DFT results

PET-OMat-S (machine-learned potential) predicts that Sr2NiVO6 (P4/mmm) has a V/N of 11.9 A^3/atom.
r2SCAN meta-GGA gives cubic calcium manganate a V/N of 10.4 A^3/atom.
DFT (PBE) predicts that YCrAsS (P4/nmm, tetragonal) (using the LaCrAsS cell parameters) has a magnetic moment of 0.00 μB/atom.
DFT-LDA gives GeTe (F-43m) (remark: doubtful: it includes the strain energy of another functional's geometry) a formation enthalpy of 0.28 eV/atom. In experiments on GeTe (R3m), the formation enthalpy is -32.64 kJ/mol (298 K).
PET-OMat-S (machine-learned potential) predicts that Cd<sub>7</sub>ZnS<sub>4</sub>Te<sub>4</sub> (R3m, rhombohedral) (+2% [0001] uniaxial strain) has a strain energy per atom of 2.168 meV per atom and a uniaxial stress (tension positive) of 1.187 GPa.
revTPSS gives Ga2NSb (P3m1) a V/N of 17.9 A^3/atom.
HSE06@PBE gives WSi3O8 (C2) (-2% uniaxial strain along [001]) a calculated E<sub>gap</sub> of 2.67 eV.
DFT (PBEsol) gives ordered Mg<sub>0.25</sub>Zn<sub>0.75</sub>O (I-42m, tetragonal) (biaxial ε<sub>∥</sub> = +1.2%, (001) plane) a lattice strain perpendicular to the (001) planes of -1.920 %.
DFT (PBEsol) gives Mn<sub>6</sub>RuPdN<sub>2</sub> (P4/mmm, tetragonal) (remark: doubtful) a density of states N(E) averaged over approximately E<sub>F</sub> ± 0.2 eV of 0.759 states/eV per atom, a spin polarisation of the electronic states near the Fermi level of 13.99 % and a max. atomic spin moment m<sub>s</sub> of 2.877 μB.
DFT (PBE) predicts that CsCl-type TiZn has an incompressibility of 113 GPa.
DFT-LDA gives ordered InSb<sub>0.75</sub>P<sub>0.25</sub> (P-43m, cubic) (-0.75% [110] uniaxial strain) a mass density of 5.716 g/cm^3, a nearest-neighbor distance averaged over all atoms of 2.652 Å, a shortest center-to-vertex distance in the Sb coordination polyhedron of 2.770 Å, a distance from antimony to the furthest atom in its first coordination sphere of 2.775 Å and a mean strain normal to the load axis of 0.235 %.
DFT (PBEsol) gives L12 LiAl<sub>3</sub> a lattice parameter along the a axis of 4.009 Å, a mass density of 2.264 g/cm^3, a nearest-neighbor distance averaged over all atoms of 2.835 Å, a shortest center-to-vertex distance in the Li coordination polyhedron of 2.835 Å and a distance from lithium to the furthest atom in its first coordination sphere of 2.835 Å. Experiment gives it a = 4.01 Å (δ' (L1_2), precipitate in Al-Li alloys).
DFT (PBE) predicts that NbTiSiGe (Pmmm, orthorhombic) (using the ZrTiSiGe cell parameters) has a density of states N(E) averaged over approximately E<sub>F</sub> ± 0.2 eV of 0.681 states/eV per atom and a mean Fermi speed of 4.244 10⁵ m/s.
SevenNet-0 (machine-learned potential) gives ordered Sn<sub>0.25</sub>Si<sub>0.75</sub> (R3m, rhombohedral) (biaxial ε<sub>∥</sub> = +3%, (0001) plane) a V/N of 24.3 A^3/atom.
WC predicts that a sheet of TiSe2 (remark: without LO-TO splitting) has a maximum zone-center phonon frequency (no LO-TO splitting) of 298 1/cm.
PET-OMat-S+D3(BJ) (machine-learned potential) gives trigonal selenium a lowest zone-centre optic mode frequency (negative when imaginary) of 114.1 1/cm.